First-principles data

Na3ScAs2Se6 (space group #12) by r2SCAN + spin-orbit coupling → r²SCAN energy gap with spin-orbit interaction 1.73 eV
C<sub>14</sub>H<sub>6</sub>N<sub>2</sub>O<sub>4</sub> (space group P-1) by r2SCAN+rVV10 → hole band mass in a direction inclined at 14° to [100] 1.0 mₑ, hole effective mass at 14 degrees from the direction perpendicular to the ab plane 3.0 mₑ, effective mass of holes at 4° to the ac-plane normal 18 mₑ
MnCsO<sub>2</sub> (space group C2/c) by r2SCAN+U → enthalpy of formation -1.86 eV atom⁻¹
FeEuSr<sub>2</sub>O<sub>5</sub> (space group Fmmm) by r2SCAN+U → separation of the two highest valence bands in the VBM spin channel 0.10 eV
Ag<sub>6</sub>Y<sub>2</sub>La (space group P6/mmm) by DFT (r2SCAN) → average Bader volume per La atom 22.6 Å^3, average Bader volume per Y atom 17.2 Å^3, average Bader volume per Ag atom 24.8 Å^3
Zn<sub>6</sub>Sr<sub>2</sub>Ba (space group P6/mmm) by DFT (r2SCAN) → reflectance at 450 nm 60 %, reflectance at 550 nm 66 %, reflectance at 633 nm 69 %, reflectance at 650 nm 70 %
Pt<sub>2</sub>Eu<sub>3</sub> (space group R-3) by DFT (r2SCAN) → occupation n_5d per Eu atom 1.5, centroid of the occupied Eu 5d PDOS (E<sub>F</sub> = 0) -2.45 eV, occupation n_4f per Eu atom 6.8, centroid of the occupied Eu 4f PDOS (E<sub>F</sub> = 0) -0.31 eV, occupation n_5d per Pt atom 9.0, centroid of the occupied Pt 5d PDOS (E<sub>F</sub> = 0) -3.05 eV
RhFe<sub>4</sub> (space group I4/mmm) by DFT (r2SCAN) → total magnetic moment per atom 2.45 μB/atom [observed: Fe0.8Rh0.2 (alloy): saturation moment per atom 2.42 μB]